First-principles data

Q: What does rev-vdW-DF2//r2SCAN+rVV10 give for SiH2(NEt2)2 adsorbed on hydroxylated β-Ga2O3(010), with 5.8 terminal OH and 5.8 bridging OH per nm² (adsorbed without dissociation, 0.49/nm²) (remark: not checked against measurements; at best metastable, as a reacted form is lower in r2SCAN+rVV10)?
A: The adsorption energy E_ads (negative = exothermic) is -0.88 eV.

Task: estimate the rev-vdW-DF2 result for an ordered monolayer of the alcohol C12H26O (R-OH → RO* + ½ H2, R = dodecyl) on adsorbate-free Ir(111) surface (3.93 molecules/nm², 1 per cell) (remark: this kind of calculation missed its lab check; such changes were mostly too negative).
Answer: ΔΦ -1.29 eV

Q: What does r2SCAN meta-GGA give for an O atom (bonded to 2 In and 2 Zn; 3.49 Å from the defect) at interstitial H (charge -1; as H on metal; nearest metals In at 1.8 Å, In at 2.7 Å, Zn at 2.9 Å, In at 2.9 Å and Zn at 3.5 Å) in amorphous oxide of In and Zn in the atomic ratio 1:1 (remark: such values missed their lab check; a learned potential made the glass; the structure isn't a minimum in HSE06; usually not the lowest form at this charge)?
A: The C_Q (e²qQ/h) of ¹⁷O is -2.52 MHz and the quadrupole asymmetry parameter η is 0.83.

Q: What does rev-vdW-DF2 give for an ordered monolayer of the phosphonic acid C11H25O4P (R-PO(OH)2 → RPO3H* + H*, R = 11-hydroxyundecyl, H* on a surface anion) on pristine (10-10) face of GaN (4.06 molecules/nm², 2 per cell) (remark: this kind of calculation missed its lab check; protons moved, so the layer isn't quite the equation's product)?
A: The z_max(molecules) − z_max(uncoated surface), excluding H atoms is 14.0 Å.

Q: What does HSE06 hybrid DFT give for near-interfacial O_i defect in an a-Hf0.5Zr0.5O2/a-SiO2 stack (site 4.0 Å deep on the a-Hf0.5Zr0.5O2 side of interface 1, coordination 3 Hf + 1 O for q = +2, 1 Hf + 1 Si for q = -2) (remark: one site in one model; includes a wider rearrangement of the stack; the defect moves or rebonds away from this site; not converged with the cell's size; its depth differs with its charge; this method missed its lab check)?
A: The trap energy ET − EV for the 0/-2 transition, with respect to the a-Hf0.5Zr0.5O2 valence band is 1.49 eV, the E_CBM(a-Hf0.5Zr0.5O2) − ε(0/-2) is 3.82 eV, the trap energy ET − EV for the 0/-2 transition, with respect to the a-SiO2 valence band is 2.25 eV and the E_CBM(a-SiO2) − ε(0/-2) is 5.23 eV.

Task: estimate the LAK on r2SCAN geometries result for an In atom (bonded to 5 O; 3.79 Å from the defect) at an O vacancy (charge 0; the missing O was bonded to 3 In; nearest metals In at 1.6 Å, In at 1.8 Å, In at 2.3 Å, Ga at 3.6 Å and In at 3.8 Å) in amorphous In-Ga oxide (In:Ga = 3:1) (remark: such values missed their lab check, which had only other elements; a learned potential made the glass).
Answer: QCC C_Q for In-115 -299 MHz

Task: estimate the ωB97M-V//ωB97X-D3(BJ) result for the gas-phase dissociative ionization e⁻ + BMe2(dmae) → BMe2⁺ + dmae + 2 e⁻ (dmae: 2-dimethylaminoethoxo) (remark: not checked against measurements).
Answer: 0 K thermochemical limit for the reaction 11.84 eV

Task: estimate the CCSD(T)//ωB97X-D3(BJ) result for the ligand-exchange pathway from MoO2Br2 + Ga(CH3)3 to MoO2(CH3)Br + Ga(CH3)2Br in the gas phase (remark: not checked against measurements).
Answer: ΔH_rxn at 298 K -27.6 kJ/mol

Task: estimate the r2SCAN meta-GGA result for an O atom (bonded to 2 In and 2 Zn; 2.61 Å from the defect) at an O vacancy holding one H (charge -1; as H on metal; the missing O was bonded to 2 In and 1 Zn; nearest metals Zn at 1.9 Å, In at 2.1 Å, In at 2.2 Å, Zn at 2.6 Å and Zn at 2.9 Å) in amorphous oxide of In and Zn in the atomic ratio 1:3 (remark: not checked against measurements; a learned potential made the glass; it may ionize in a larger cell; metals trap two of the electrons, and in HSE06 such forms are almost never as stable as charge +1; without the cell's charged background, about 0.2 eV higher per unit of positive charge; with the core hole its sign may differ).
Answer: initial-state O 1s binding energy relative to the average for oxygen in the defect-free film -0.13 eV and initial-state chemical shift of the O 1s XPS binding energy from the same atom's defect-free value -0.03 eV

Task: estimate the DD-PBE0 on HSE06 geometries result for a cobalt–gallium defect pair (Co_i–Ga_Si) in c-Si (charge 0, spin 1, about C3v symmetry, nucleus: Si with 4 Si at 2.35 to 2.36 Å, 4.52 Å from the atom with the most spin, mean of 3 alike).
Answer: net unpaired spin inside the atomic Voronoi polyhedron 0.007 electrons

Q: What does r2SCAN meta-GGA give for nitrogen in an interstitial position in luzonite Ga0.75Al0.25As (chemically ordered alloy)?
A: The Q_Bader(N), q = 0 is -1.76 e and the Q_Bader(N), q = -1 is -1.74 e.

Q: What does r2SCAN on HSE06 geometries give for a gallium–gallium defect pair (Ga_Zr–Ga_Zr) in baddeleyite (ZrO2) (charge -1, spin 1/2, about C1 symmetry, nucleus: O with 2 Zr at 2.02 to 2.04 Å and 1 Ga at 2.07 Å, 2.56 Å from the atom with the most spin) (remark: this charge is never the stable one)?
A: The quadrupolar coupling constant χ of oxygen-17 is -0.84 MHz and the net unpaired spin inside the atomic Voronoi polyhedron is 0.056 electrons.